asymmetric coincidence-site-lattice GB in bcc Mo, Σ = 75, 52.2°, (3 -4 0)/(2 -11 10), with C interstitial, site ranked 118 of 140 from the most stable by a learned potential, 0.67 solute atoms per nm² / LAK + Landauer transport (remark: the same calculation in r2SCAN missed its lab check on pure metals' clean boundaries) / specific resistance added to the clean boundary's 0.018 fΩ m² / specific resistance 1.02 fΩ m² / mean electron reflection probability (incident from the (3 -4 0) grain) 54.0 % / mean electron reflection probability (incident from the (2 -11 10) grain) 53.2 % / Landauer conductance per area 0.5271 ×10¹⁵ S/m²
diamond cubic silicon, substitutional N, charge -1, N relaxed off the site, no free-carrier scattering / r²SCAN + T-matrix and Boltzmann transport (remark: this method missed its lab check on dopants that give free carriers) / threshold defect concentration (lowering the lattice thermal conductivity at 300 K by 10%) 3.9e+18 cm⁻³ / threshold defect concentration (lowering the lattice thermal conductivity at 300 K by 50%) 6.6e+19 cm⁻³